DFT results

According to HSE06 ΔSCF on r2SCAN+rVV10 geometries, an F atom (bonded to W; F-W 1.84 Å; one of 2 alike) of intact adsorbed WF6 on clean GaN(10-10) (coverage 1.01 per nm²) (remark: not checked against measurements; partly dissociated, with a bond stretched by over 18%; less sure, as electrons probably drifted into a level that the hole pulls down) has a F 1s binding energy minus that of F bonded to W in gaseous WF6 of -3.17 eV.
According to r²SCAN, an O atom (bonded to 2 In and 2 Zn; 2.90 Å from the defect) at an O vacancy holding one H (charge +1; as H on metal; the missing O was bonded to 3 In and 1 Zn; nearest metals Zn at 1.9 Å, In at 2.1 Å, In at 2.2 Å, In at 2.8 Å and Zn at 3.0 Å) in a-In–Ga–Zn–O with cation ratio In:Ga:Zn = 5:1:3 (remark: such values missed their lab check; a learned potential made the glass) has a nuclear quadrupole coupling constant C_Q of ¹⁷O of 4.38 MHz and an electric-field-gradient (EFG) asymmetry η of 0.82.
According to r²SCAN, diffusion of the pair of substitutional Mn and a vacancy on Al sites along the (112)[1-10] symmetric tilt grain boundary in θ-CuAl2 (remark: not checked against measurements; the defect's lowest form includes an antisite, and might come apart; a path might leave an antisite behind; a lower path may exist) has an energy barrier to migration along [1-10] of 1.40 eV, an energy barrier to migration along [11-1] of 1.40 eV, a lowest-direction migration energy relative to bulk of 0.57 eV and a migration barrier in the easiest direction minus the bulk's, plus the segregation energy of -0.46 eV.
At the optB88-vdW//rev-vdW-DF2 level, NH2NH adsorbed on C2H5-precovered Ru(0001) with 5.9 C2H5 per nm² (1.02 nm² cell) (remark: the same calculation in rev-vdW-DF2 missed its lab check on clean surfaces) shows a reaction energy of formation from gaseous NH3 and gaseous H2 of 0.97 eV and a coverage-induced change in adsorption energy from the clean surface (positive if weaker) of 0.90 eV.
At the r²SCAN level, Cr_Sn in rutile tin dioxide (P42/mnm) (net spin 2 μB at charge 0 and 3 μB at charge -1) (remark: this method missed its lab check) shows a (0/−) defect level above the top of the valence band of 1.28 eV and a (0/−) defect level below the bottom of the conduction band of 0.50 eV.
According to RPBE-D3//r2SCAN+rVV10, SiMe3Cl adsorbed on GaAs(100)-(2×2), ending in As dimers with one H each (coverage 0.78 per nm², intact) (remark: not checked against measurements) has an adsorption energy E_ads (negative = exothermic) of -0.45 eV.
According to HSE06 on r2SCAN geometries, an O atom (bonded to 3 In and 1 Ga; 2.44 Å from the defect) at an O vacancy holding two H (charge 0; as two H on metals; the missing O was bonded to 3 In and 1 Ga; nearest metals Ga at 2.1 Å, In at 2.2 Å, In at 2.2 Å, In at 2.3 Å and In at 3.6 Å) in indium gallium oxide (amorphous, 3 In per 1 Ga) (remark: such values missed their lab check; a learned potential made the glass) has a nuclear quadrupole coupling constant C_Q of ¹⁷O of 2.07 MHz.
According to RPBE-D3//r2SCAN+rVV10, acetic acid adsorbed on β-Si3N4(10-10) with 4.5 NH2 and 4.5 NH per nm² (coverage 0.76 per nm², intact) (remark: not checked against measurements) has an adsorption energy E_ads (negative = exothermic) of -0.88 eV.
According to HISS, Os on Ga's site in β-Ga2O3 (C2/m) (on the Ga site with 6 O neighbours at a mean 2.00 Å, net spin 3 μB at charge +2 and 2 μB at charge +1) (remark: such barriers missed their lab check, and real ones can be far lower) has a nonradiative electron capture barrier in the Marcus approximation, charge state +2 before capture of 1.16 eV.
At the HSE level, Tc_Al in w-aluminum nitride (charge -2, spin 2, about Cs symmetry, nucleus: N with 3 Al at 1.81 to 1.82 Å and 1 Tc at 2.28 Å, 2.28 Å from the atom with the most spin, mean of 2 alike) shows a PAW-sphere p spin population of the atom of 0.040 electrons.
According to HSE, interstitial H near the interface of Al2SiO5 on GaN(0001) (2.5 Å into the amorphous Al2SiO5 from interface 1, the Ga face, (0001), of GaN against Al2SiO5, bonded to 1 O at charge +1, bonded to 1 Al + 1 Si at charge -1) (remark: one site in one model; one charge is only metastable; includes a wider rearrangement of the stack; this method missed its lab check) has a +1/-1 trap level above the GaN valence band edge of 3.25 eV, an E_CBM(GaN) − ε(+1/-1) of -0.04 eV, a +1/-1 CTL referenced to the VBM of amorphous Al2SiO5 of 4.07 eV and a depth of the (+1/-1) defect level below the conduction band edge of amorphous Al2SiO5 of 1.65 eV.
According to r²SCAN, layered hexagonal (held flat) AlN with Li on 2.08% of the cation sites and Si on 4.17% of the cation sites (stress-free, one quasi-random Al45Si2LiN48 cell) (remark: not checked against measurements) has a relative energy with respect to the wurtzite phase of 227.0 meV per formula unit.
At the optB88-vdW//rev-vdW-DF2 level, the dissociation of adsorbed Al(CH3)2Cl into adsorbed Al(CH3)2 and Cl on Rh(100) (remark: this method puts whole depositions too far uphill) shows a surface reaction energy ΔE, each adsorbate in its own cell of -0.18 eV.
According to r2SCAN on r2SCAN+rVV10 geometries, the reaction Si-N + CH3OH → Si-OCH3 + H-N of one molecule with one Si-N bond in a-SiBCN (8 at.% H, Si28B24N54C8H10 supercell) (at one 1.77 Å bond picked for a low transition state, with the attacked Si bonded to 3 N and 1 C, and the leaving N to 1 H, 1 B and 1 Si at angles of 108° and 146° to the bond) (remark: barely checked against measurements; the glass is a bond-switching model; other bonds change too; this glass's gap and easiest reactions may be those of defects; probably about 0.2 eV too low, to judge by coupled cluster on molecules) has a transition state energy ETS (referenced to the free gas and pristine glass) of 0.27 eV and an Ea (from the molecule's lowest state next to the bond) of 0.12 eV.
According to PBEsol ΔSCF on HSE06 geometries, an O atom (bonded to 3 Si at 1.75 to 1.92 Å; 4.7 Å from the defect's centre; 0.7 Å into the amorphous Si4O5N2 from the interface) at an N vacancy (charge +1; 1.6 Å into the amorphous Si4O5N2 from the interface) in a stack of Si4O5N2 on Si(001) (remark: atoms' shifts narrowly missed their lab check; one small model of the interface) has a core-level shift (CLS) of O 1s from its mean binding energy inside the pristine (defect-free) amorphous Si4O5N2 of 0.96 eV, an initial-state (IS) core-level shift ΔEIS of O 1s, with the mean binding energy inside the defect-free amorphous Si4O5N2 taken as zero of 2.28 eV and a final-state contribution to the O 1s core-level shift relative to the mean line inside defect-free amorphous Si4O5N2 of -1.32 eV.
According to GGA-PBEsol, a cluster of 6 zinc atoms on a (0001)-oriented 4H-SiC substrate passivated with one H per uppermost Si atom (unreacted with the surface) (remark: the same calculation in r2SCAN+rVV10 missed its lab check; a larger cell may hold a lower, longer shape) has a ΔE(upright or heaped − flat-lying) of -0.01 eV.
According to PBE0-D3(BJ)/SMD//B3LYP-D4, Ge–Si bond cleavage in Ge(OH)F2-SiH3 (a cluster model of SiGe) by HF2⁻ in aqueous solution (3 further explicit waters, etchant at 1 mol/L, associative path) (remark: this method missed its lab check; in ωB97M-V/SMD it lies below a neighboring minimum, so is no barrier from that side) has a free energy of the Ge–F bond-forming/H-transfer transition state TS2 at 25 °C relative to the reactants at infinite separation of 44.8 kJ mol⁻¹.
At the RPBE//rev-vdW-DF2 level, the reaction AlH3(N(CH3)3)* → AlH3* + N(CH3)3* on Mo(110) precovered with 8.0 Cl per nm² (1.12 nm² cell) (remark: the barrier may be too high, as the path starts above the reactants' lowest state; the layer rearranges into a higher form than its reference, and a lower one may exist; the clean surface was searched harder than the layer; only an estimate, as no saddle converged) shows a transition-state energy relative to that on the clean surface, both referenced to the gas phase of 2.35 eV.
According to RPBE//r2SCAN+rVV10, the etch step (*Ge)(*GeH)2GeF + HF(g) + NH3(g) → (*GeH)2GeF2 + *GeH + NH3(g) (HF breaking the Ge-Ge back bond, with NH3 as the proton's relay) on H-terminated Ge(110) (one H per surface Ge atom) (1.36 nm² cell) (remark: r2SCAN+rVV10 missed its lab check on barriers; a higher saddle may lie on the way; a lower path may exist; the saddle covers only a later part of the step; the saddle covers only part of the step) has an energy barrier for the back reaction from the adsorbed product complex of 1.21 eV.
According to RPBE//r2SCAN+rVV10, the reaction O-AlEt2* + O3 → O-AlEt(CH2CH2-OOOH)* (oxidant's insertion; following O-H* + AlEt3 → O-AlEt2* + C2H6; the grafted Al is bonded to one O and one OH of the surface) on α-cristobalite SiO2(101) with single silanols (one OH per surface Si) at 4.9 per nm² (1.63 nm² cell) (remark: not checked against measurements; a higher saddle may lie on the way; a lower path may exist; a spin crossing wasn't calculated; a structure isn't fully relaxed; an electron probably moves on adsorption; its electronic state is in doubt; one determinant describes ozone poorly; the surface has already gained unpaired spins) has an activation energy from the adsorbed state of 0.64 eV.
At the r2SCAN+rVV10 level, the Co monomer on a monolayer of Cu strained pseudomorphically to Pt(111) (remark: it's partly embedded in the top layer; the added element's arrangement is assumed) shows an adatom–surface-atom exchange energy of -0.336 eV.
According to r2SCAN+rVV10, a T-phase (P42/nmc) HfO2 (112) film with 8 layers of metal ions and vacuum on both sides (indexed on a 3.6 × 3.6 × 5.2 Å cell, with 3 × (O replaced by 2 F) on each face per 36 Å² cell) (remark: not checked against measurements; it may have no barrier to the lower form; only metastable) has a mean cation–F bond length for F with cation coordination number 2, film interior of 2.18 Å and a mean Bader charge of F bound to 2 cations inside the film of -0.80 e.
At the rev-vdW-DF2 level, SiH3N(CH3)2 adsorbed on Si-terminated PtSi(011) (axes b < a < c) with 17.7 Pt per nm² adsorbed beforehand (1.58 nm² cell) (remark: this method missed its lab check on clean surfaces; an adsorbed state may be short-lived; it may split as it lands) shows an E_ads (negative if bound) of -1.28 eV and a coverage-induced change in adsorption energy from the clean surface (positive if weaker) of 0.10 eV.
According to HSE06 on r2SCAN geometries, interstitial Zr in the core of the full 60° dislocation of cubic silicon (Si) (Fd-3m) (Burgers vector 1/2⟨110⟩, line along ⟨110⟩, glide plane (111), core structure: glide set, with a 5/7 ring and its core atoms paired along the line, one defect per 15.4 Å of line) (remark: the same calculation in r2SCAN missed its lab check) has an Eb to the dislocation (Eb > 0 attractive), EF − E_VBM = 0.23 eV of 1.42 eV and an Eb to the dislocation (Eb > 0 attractive), EF − E_VBM = 0.73 eV of 1.56 eV.
At the r²SCAN level, an O atom (bonded to 2 In and 1 Ga at 1.83 to 2.17 Å) in indium gallium oxide (amorphous, 1 In per 1 Ga) (defect-free, quenched sample 7) (remark: such values missed their lab check; a learned potential made the glass; the sign means little, as η is near 1) shows a nuclear quadrupole coupling constant C_Q of ¹⁷O of 4.43 MHz and an electric-field-gradient (EFG) asymmetry η of 0.93.
At the HSE06 (relaxed in HSE06) level, O vacancy in amorphous In–Ga–Zn–O with a cation ratio In:Ga:Zn of 10:1:1 (23 sampled sites that can trap electrons, Fermi level at the conduction band minimum) (remark: a learned potential made the glass; not checked against measurements) shows a fraction of sites with thermodynamically stable charge state +2 of 87 % and a fraction of sites with thermodynamically stable charge state 0 of 13 %.
According to ωB97M-V/SMD//B3LYP-D4 with no outer waters, [Ru(C6H5N3)(H2O)5]³⁺(aq) + C6H5N3(aq) ⇌ [Ru(C6H5N3)2(H2O)4]³⁺(aq) + H2O (ligand, in any protonation state: benzotriazole) (remark: this method missed its lab check; the method's mean absolute error on like measurements is 9.3 log units) has a log K for binding at 25 °C of 7.0 and a ΔG° of reaction at 25 °C of -39.8 kJ mol⁻¹.
At the LAK on r2SCAN geometries level, an In atom (bonded to 5 O; 3.60 Å from the defect) at interstitial H (charge -1; as a hydroxyl; nearest metals Zn at 2.5 Å, In at 2.6 Å, In at 2.9 Å, In at 2.9 Å and In at 3.0 Å) in indium zinc oxide (amorphous, 5 In per 1 Zn) (remark: such values missed their lab check, which had only other elements; a learned potential made the glass; it may ionize in a larger cell; metals trap two of the electrons, and in HSE06 such forms are almost never as stable as charge +1) shows a C_Q (e²qQ/h) of ¹¹⁵In of 70 MHz.
According to r²SCAN, a Zn atom (bonded to 4 O; 2.84 Å from the defect) at an O vacancy with one H 2.9 Å away (charge -1; as H on metal; the missing O was bonded to 2 In, 1 Ga and 1 Zn; the metals nearest to the vacant site are In at 1.4 Å, Ga at 1.7 Å, In at 2.5 Å, Zn at 2.5 Å and In at 3.6 Å) in a-In–Ga–Zn–O with cation ratio In:Ga:Zn = 3:1:1 (remark: such values missed their lab check; a learned potential made the glass; metals trap two of the electrons, and in HSE06 such forms are almost never as stable as charge +1) has a zinc-67 quadrupolar coupling C_Q of -25.9 MHz and an electric-field-gradient (EFG) asymmetry η of 0.87.
At the ωB97M-V/SMD//B3LYP-D4 level, TS1 of aqueous Si–N scission by HF2⁻ with NH4⁺ in the SiN cluster model Si(OH)2F–NHSiH3 (3 further explicit waters, etchant at 1 mol/L, its parts already together, associative path; at this point: Si-F forms) shows a Wiberg index of the scissile Si–N bond to the leaving group of 0.79, an IAO net charge q(Si) of the central atom of 1.92 e, a leaving N atom charge (IAO) of -1.20 e and a Si-F WBO (bond being formed) of 0.18.
At the optB88-vdW//rev-vdW-DF2 level, SiH3CH3 on Si-terminated h-MoSi2(10-11) (remark: the same calculation in rev-vdW-DF2 missed its lab check) shows an E_ads (negative if bound) of -0.40 eV and a ΔE_form with CH4, SiH4 and H2 gases as the energy reference of -0.15 eV.
At the HSE06 on r2SCAN geometries level, an H atom (neighbours Zn at 1.81 Å (which has 3 O), In at 1.88 Å (3 O); nearest O at 2.78 and 2.86 Å) at an O vacancy holding one H (charge +1; as H on metal; the missing O was bonded to 2 In and 2 Zn; nearest metals Zn at 2.0 Å, In at 2.1 Å, In at 2.4 Å, Zn at 2.5 Å and Zn at 3.5 Å) in a-In–Ga–Zn–O with cation ratio In:Ga:Zn = 2:1:3 (remark: such values missed their lab check, which had only other elements; a learned potential made the glass) shows a C_Q(²H) of 0.037 MHz and an electric-field-gradient (EFG) asymmetry η of 0.75.